DFT results

CsPbBr3 (cesium lead bromide) (space group P63/mmc)
functional: HSE06
computed least direct gap: 3.77 eV

K2SnAs2S6 (space group P-3)
functional: rev-vdW-DF2
net magnetic moment: 0.00 μB per atom

D8m pentatungsten trisilicide
functional: r2SCAN
spin polarisation of the current, negative for the minority spin: 0.0 %
lowest plasma frequency of any direction: 3.43 eV
highest plasma frequency of any direction: 3.73 eV
resistivity times mean free path: 15.9 10⁻¹⁶ Ω m²
resistivity times mean free path, along the best axis: 15.2 10⁻¹⁶ Ω m²
resistivity times mean free path, along the worst axis: 17.7 10⁻¹⁶ Ω m²

Pb2CdPd5Mg2 (space group P4mm)
functional: r2SCAN
formation energy: -0.43 eV per atom

Bi2MgHfO6 (space group P21/c), temperature: 300
functional: Boltzmann equation in PET-MAD, on a structure that the potential relaxed and DFT didn't
mean lattice thermal conductivity at 300 K by the Boltzmann equation in a learned potential: 1.59 W/(m K)
lattice thermal conductivity in its best direction at 300 K by the Boltzmann equation in a learned potential: 1.84 W/(m K)
lattice thermal conductivity in its worst direction at 300 K by the Boltzmann equation in a learned potential: 1.40 W/(m K)
ratio of the best direction's lattice thermal conductivity to the worst's at 300 K by the Boltzmann equation in a learned potential: 1.31
mean lattice thermal conductivity with one isotope of each element at 300 K by the Boltzmann equation in a learned potential: 1.60 W/(m K)
mean width of the phonons, as a share of their frequency, at 300 K by the Boltzmann equation in a learned potential: 5.5 %

SrNa2Se2 (space group P-3m1)
functional: r2SCAN+rVV10
remark: with a line 85% as strong at 138 cm⁻¹
frequency of the strongest Raman line: 93 cm⁻¹

Sr3Ge2N2 (space group P21/m)
functional: r2SCAN
density: 4.63 g/cm³
energy above competing phases: -10 meV/atom
cohesive energy: 4.06 eV/atom
states at Fermi level: 0.15 per eV per atom

ThC2 (thorium dicarbide) (space group I4/mmm)
functional: r2SCAN
least plasma energy over polarisations: 6.30 eV
share of sunlight that a flat surface absorbs: 20 %
plasmonic quality −ε1/ε2 at 633 nm: 6.49
reflectance at 633 nm: 91 %
transmittance of daylight through a film 10 nm thick: 76 %

PtTcB (space group P-3m1)
functional: PBEsol
formation energy: -0.29 eV per atom

InSeCl (indium selenide chloride) (space group Cm)
functional: HSE06+D3
computed least direct gap: 2.74 eV
density: 5.00 g/cm³
energy above competing phases: 16 meV/atom
observed: InSeCl (CdCl2 type, R-3m): density 4.52 g/cm³ (experimental density, not X-ray)

Li3H2 (space group R-3m)
functional: vdW-DF-cx
net magnetic moment: 0.00 μB per atom

AcGaO3 (space group Pm-3m), temperature: 300
functional: Boltzmann equation in PET-MAD (on a structure that the potential relaxed and DFT didn't)
mean lattice thermal conductivity at 300 K by the Boltzmann equation in a learned potential: 6.40 W/(m K)
lattice thermal conductivity in its best direction at 300 K by the Boltzmann equation in a learned potential: 6.40 W/(m K)
lattice thermal conductivity in its worst direction at 300 K by the Boltzmann equation in a learned potential: 6.40 W/(m K)
ratio of the best direction's lattice thermal conductivity to the worst's at 300 K by the Boltzmann equation in a learned potential: 1.00
mean lattice thermal conductivity with one isotope of each element at 300 K by the Boltzmann equation in a learned potential: 6.40 W/(m K)
mean width of the phonons, as a share of their frequency, at 300 K by the Boltzmann equation in a learned potential: 3.5 %

LiAgF4 (space group Ibam)
functional: r2SCAN
net magnetic moment: 0.00 μB per atom

CaPd5 (space group P6/mmm)
functional: r2SCAN
formation energy: -0.37 eV per atom

α-cesium antimony chloride (space group P-3m1)
functional: an independent-particle absorption spectrum (r2SCAN+rVV10, shifted to HSE06's gap)
birefringence at 589 nm: 0.012
refractive index at 589 nm: 2.12
computed height of the onset of absorption above the band gap: 0.14 eV

rock-salt LiBr (space group Fm-3m)
functional: r2SCAN
density: 3.50 g/cm³
energy above competing phases: 7 meV/atom
cohesive energy: 3.19 eV/atom
observed: density 3.46 g/cm³ (rock-salt), cohesive energy 622.48 kJ/mol (standard enthalpy of atomisation at 298 K)

Cs2LiTl2Cl5 (space group I-4m2)
functional: HSE06
computed least direct gap: 3.99 eV

Ru2Li2KP2 (space group I4/mmm)
functional: r2SCAN+rVV10
density: 3.63 g/cm³
energy above competing phases: 109 meV/atom
cohesive energy: 4.07 eV/atom
states at Fermi level: 0.45 per eV per atom

Be2Sc2P3 (space group R-3m)
functional: PBEsol with the coupling to phonons
Sommerfeld coefficient γ: 3.47 mJ/(mol K²)

CsTaMoO6 (space group Ima2)
functional: r2SCAN
volume: 15.8 Å³ per atom

ZnSrGeO4 (space group I-4)
functional: HSE06
computed band gap: 4.73 eV

Zn2BO4H (space group P21)
functional: at 0 K, r2SCAN
largest clamped Pockels coefficient r: 1.62 pm/V
largest clamped n³r over the permittivity along the field: 1.37 pm/V
clamped n³r in the best direction: 7.8 pm/V

CaPd2H (space group I4/mmm)
functional: r2SCAN
net magnetic moment: 0.00 μB per atom

CuTe2I (space group P21/c)
functional: r2SCAN+rVV10
density-of-states mass of the electrons: 1.48 mₑ
electron mass in the lightest direction: 0.72 mₑ
electron mass in the heaviest direction: 3.52 mₑ
electrons' distance to the next band at their edge: 0.55 eV
density-of-states mass of the holes: 5.31 mₑ
hole mass in the lightest direction: 1.09 mₑ

NbTaC2 (space group R-3m)
functional: r2SCAN
computed band gap: 0.00 eV

BaLi2As2 (space group I4/mmm)
functional: r2SCAN+rVV10
net magnetic moment: 0.00 μB per atom

CdNaSb (space group Pnma), temperature: 600
functional: scattering in proportion to the density of states in r2SCAN with spin-orbit coupling
Seebeck coefficient without doping at 600 K, with scattering in proportion to the density of states: -222 μV/K

Mg2PdIn2 (space group I4/mmm)
functional: r2SCAN+rVV10
volume: 20.1 Å³ per atom

CdNa2Se2 (space group Ibam)
functional: r2SCAN+rVV10
density: 4.10 g/cm³
cohesive energy: 2.83 eV/atom

PdSr2C3 (space group P-3m1)
functional: r2SCAN
formation energy: -0.27 eV per atom

SnNb2 (space group Cmcm), element: Sn
functional: r2SCAN, harmonic
lowest optical phonon at Γ (negative if imaginary) by r2SCAN: 92 cm⁻¹
highest phonon at Γ without the LO shift by r2SCAN: 225 cm⁻¹
lowest phonon among the waves that double the cell (negative if imaginary) by r2SCAN: 59 cm⁻¹
most imaginary phonon (negative, or 0 if there is none) by r2SCAN: 0 cm⁻¹
top of the phonon spectrum by r2SCAN: 231 cm⁻¹
mean phonon frequency by r2SCAN: 163 cm⁻¹

Ru2MgSc (space group Fm-3m)
functional: r2SCAN
formation energy: -0.15 eV per atom